Computed values

1. Tl₃Bi₃ZrTe₈ (space group R3̄m): r2SCAN+rVV10 field gradient Vzz (Zr) 0.186 ×10²¹ V/m², field gradient's asymmetry (Zr) 0.00, quadrupole coupling size (Zr) 0.792 MHz, highest NQR line (Zr) 0.238 MHz